DFT results

1. P diffusion in bulk Ru: RPBE (remark: the same calculation in r2SCAN missed its lab check) ΔE_sub of P relative to the most stable P state there 0.00 eV, excess energy of the P_Ru–V_Ru defect complex over the most favorable P state there 2.17 eV, ΔE_int for P (interstitial or interstitialcy, relative to the most stable P state there) 2.77 eV
2. phosphorus grain-boundary diffusion along the CSL Σ5 (310)[001] symmetric tilt boundary in face-centred cubic iridium: RPBE (remark: the same calculation in r2SCAN missed its lab check) ΔE_sub of P relative to the most stable P state there 0.69 eV, ΔE_int for P (interstitial or interstitialcy, relative to the most stable P state there) 0.00 eV